Calculated properties

At the r2SCAN level, TiPbRa2O6 (Fm-3m) shows a bulk modulus B of 144 GPa.

According to PBEsol, a (110)-oriented In8PbO8 surface (Fm-3m) has a γ_surf of 0.43 J/m^2.

At the HSE06 level, CrBaTeO6 (C2) shows a computed smallest direct band-gap energy E_g,dir of 2.89 eV.

According to r²SCAN+rVV10, Bi2O2ICl2 (P-1) has a formation energy of -1.24 eV atom⁻¹.